{"compound": "Nb2TiRe", "space_group": "P2/m", "system": "-2.4% biaxial strain in the (001) plane", "method": "PBEsol", "remark": "without LO-TO splitting", "highest zone-center phonon [cm⁻¹]": 257}
{"compound": "Sr3ZrSn2O9", "space_group": "Pmm2", "method": "PBEsol", "hole mass (harmonic mean over directions) [m_e]": 1.681}
{"compound": "ordered Hf0.5Ti0.5O2", "space_group": "I-4m2", "system": "under an applied pressure of 10 GPa", "method": "PBEsol", "lattice constant a [Å]": 3.844, "lattice constant c [Å]": 9.713, "density [g/cm³]": 6.721, "mean distance to the nearest neighbour [Å]": 1.948, "shortest distance from Hf to its first shell of neighbours [Å]": 1.984, "longest distance from Hf to its first shell of neighbours [Å]": 2.109, "measured": "Hf0.5Ti0.5O2 (Pbcn) at ambient pressure: density = 7.21 g/cm³"}
{"compound": "TiZrBa2O6", "space_group": "P4/mmm", "method": "PBEsol", "volume [Å³ per atom]": 13.7}
{"compound": "ordered Zr0.75Ti0.25O2", "space_group": "Amm2", "method": "GW (G0W0@PBE)", "calculated smallest direct gap [eV]": 4.433}
{"compound": "MnZr3Hf4", "space_group": "Pmm2", "method": "PBE", "longest distance from Hf to its first shell of neighbours [Å]": 3.240}
{"compound": "Cr2CaSrO5", "space_group": "Pmmm", "method": "PBEsol", "remark": "not the ground state", "volume [Å³ per atom]": 11.8}
{"compound": "TaWTe4", "space_group": "P-6m2", "method": "rev-vdW-DF2", "lattice constant a [Å]": 3.604, "lattice constant c [Å]": 13.96, "density [g/cm³]": 9.251, "mean distance to the nearest neighbour [Å]": 2.770, "shortest distance from W to its first shell of neighbours [Å]": 2.749, "longest distance from W to its first shell of neighbours [Å]": 2.749}